crystal, system, functional, remark, mean H-Ge ICOHP for added H bonded to 1 Ge [eV], "mean ICOBI per H–Ge bond, added H with 1 Ge neighbours"
"H-passivated Ge(111) slab, one H per top Ge atom, with 4.8 H per square nanometre adsorbed on it", A = 1.25 nm² per surface cell, r2SCAN+rVV10, "a rebuilt layer, which a real surface needn't reach; from a provisional projection", -6.06, 0.94